PET-OMAD-S+D3(BJ) (machine-learned potential) predicts that Bi6Te5Se (P3m1) has a lowest zone-center optical phonon frequency (negative if imaginary) of 24.06 1/cm.

GFN1-xTB (tight binding) gives Ga3P2As (P3m1) an elastic modulus C44 of 31.48 GPa, a ν (Hill average) of 0.275, a Vickers hardness (empirical model) of 5.193 GPa, a longitudinal sound speed in the polycrystalline material of 5.156 km/s, a transverse elastic wave velocity in the polycrystal of 2.872 km/s and a Debye temperature (elastic) of 334.9 K.

PBEsol predicts that B3 aluminum monophosphide (biaxial ε_∥ = +1%, (110) plane) has a strain energy of 2.157 meV/atom and an average in-plane stress (tensile positive) of 1.726 GPa.

PBEsol gives an atomically thin sheet of BiInSb4Te9 (-0.8% equibiaxial in-plane strain) (remark: doubtful) an ionization energy of 4.95 eV.